Calculated properties

Task: estimate the ωB97M-V//ωB97X-D3(BJ) result for the gas-phase dissociative electron attachment e⁻ + MoO2Et → MoO2 + C2H5⁻ (remark: not checked against measurements).
Answer: thermochemical threshold energy at 0 K 3.34 eV

Q: What does B2GP-PLYP-D3(BJ)//ωB97X-D3(BJ) give for gas-phase MoO2Cl2⁺ production via e⁻ + MoO2Cl2(OH2) → MoO2Cl2⁺ + H2O + 2e⁻ (remark: not checked against measurements)?
A: The thermochemical threshold energy at 0 K is 12.32 eV.